the aqueous cleavage of the Si-H bond of SiF3-H by HF, 3 further explicit waters, etchant at 1 mol/L, associative path by r2SCAN-D4/SMD//B3LYP-D4 (remark: this method missed its lab check) → Gibbs free energy of association of the separated reactants into the reactant complex at 25 °C 29.5 kJ/mol, relative Gibbs energy of intermediate 1 (adduct, 25 °C, separated reactants = 0) -4.8 kJ/mol, G_rel(TS2) at 25 °C (Si–O bond making, isolated reactants = 0) 22.9 kJ/mol, ΔG of the second intermediate vs. separated reactants (adduct, 25 °C) 15.8 kJ/mol, Gibbs energy of the third transition state relative to the separated reactants (Si-H breaks and H transfer, 25 °C) 29.4 kJ/mol, ΔG of the product complex vs. separated reactants (25 °C) -92.2 kJ/mol
the aqueous cleavage of the B-N bond of B(OH)2-NHBH2 (a cluster model of boron nitride) by HF2⁻, 3 further explicit waters, etchant at 1 mol/L, associative path by PBE0-D3(BJ)/SMD//B3LYP-D4 (remark: this method missed its lab check) → Gibbs free energy of association of the separated reactants into the reactant complex at 25 °C 15.9 kJ/mol, Gibbs free energy of the first transition state (B-F bond formation) relative to the separated reactants at 25 °C 53.9 kJ/mol, relative Gibbs energy of intermediate 1 (adduct, 25 °C, separated reactants = 0) 30.0 kJ/mol, ΔG(separated reactants → TS2) at 25 °C (H transfer) 66.3 kJ/mol, ΔG of the second intermediate vs. separated reactants (adduct, 25 °C) 63.5 kJ/mol, ΔG of the product complex vs. separated reactants (25 °C) -22.5 kJ/mol
wet chemical oxidation of the Si-Si bond in silicon (cluster model Si(OH)₃-SiH₃) by aqueous HO₂⁻, 4 further explicit waters, etchant at 1 mol/L, multistep oxidation by ωB97M-V/SMD//B3LYP-D4 (remark: this method missed its lab check) → Gibbs free energy of association of the separated reactants into the reactant complex at 25 °C -15.8 kJ/mol, Gibbs free energy of the first transition state (Si-O bond formation) relative to the separated reactants at 25 °C 21.8 kJ/mol, free energy of the adduct intermediate relative to the isolated reactants at 25 °C -4.5 kJ/mol, G(TS2) − G(separated reactants) for Si–O bond making, Si–Si and O–O bond breaking and H transfer at 25 °C 26.2 kJ/mol, ΔG of the product complex vs. separated reactants (25 °C) -567.3 kJ/mol
the aqueous cleavage of the Si-Si bond of SiH2(SiH3)-SiH3 (a cluster model of silicon) by HO2⁻ (keeping its O-O bond), 3 further explicit waters, etchant at 1 mol/L, associative path by PBE0-D3(BJ)/SMD//B3LYP-D4 (remark: this method missed its lab check) → Gibbs free energy of association of the separated reactants into the reactant complex at 25 °C 27.7 kJ/mol, Gibbs free energy of the first transition state (Si-O bond formation) relative to the separated reactants at 25 °C 33.1 kJ/mol, relative Gibbs energy of intermediate 1 (adduct, 25 °C, separated reactants = 0) 25.1 kJ/mol, relative free energy of the bond-cleaved second intermediate bearing a new group on its center (25 °C, sum of isolated reactants set to zero) 61.6 kJ/mol, ΔG of the product complex vs. separated reactants (25 °C) -39.7 kJ/mol